Calculated properties

Within HSE06, the Lu<sub>Hf</sub>–W<sub>Hf</sub> complex in baddeleyite-type HfO<sub>2</sub> (charge 0, spin 1/2, about C1 symmetry, nucleus: Hf with 7 O at 2.04 to 2.23 Å, 3.41 Å from the atom with the most spin) is found to have a N↑ − N↓ in the atom's Voronoi cell of 0.006 electrons, a spin-up minus spin-down s occupation in the atom's PAW sphere of 0.001 electrons, a p-orbital spin population in the atom's PAW sphere of 0.001 electrons and an atomic d spin population ρ<sub>d</sub> (PAW sphere) of 0.004 electrons.